Computed values

## GaAs in F-43m, Mn on Ga's site at the perfect screw dislocation, Burgers vector 1/2⟨110⟩, line along ⟨110⟩, core structure: glide set, reconstructed with a double period, one defect per 16.0 Å of line
DFT-r2SCAN results
nearest-neighbor distance of Mn in bulk, q = -1: 2.49 Å
Löwdin atomic charge on Mn in the bulk (q = -1): 1.06 e
Hirshfeld moment on the Mn atom in the bulk crystal (q = -1): 4.35 μB

## Ge in Fd-3m, substitutional Mn on the Ge site at the Lomer dislocation core, Burgers vector 1/2⟨110⟩, line along ⟨110⟩, glide plane (001), core structure: 5/7 ring, one defect per 16.1 Å of line
DFT-r2SCAN results
remark: the crystal between the cell's cores is strongly sheared
nearest-neighbor distance of Mn at the dislocation core, charge state -2: 2.56 Å
Löwdin atomic charge of Mn at the dislocation core (defect charge state -2): 1.06 e
Hirshfeld magnetic moment of Mn at the dislocation core in charge state -2: 4.44 μB
distance r from the core center, most stable site, charge state -2: 2.7 Å
excess Voronoi volume, in the undecorated dislocation core, of the lowest-energy site for defect charge -2: 22.3 %